Compound & Space group & Method & KInGe2O6–KInSi2O6 mixing energy (C2/c endmembers as reference) [meV atom⁻¹] \\
\hline
ordered KInSi1.5Ge0.5O6 & P1 & HSE06 & 2.711 \\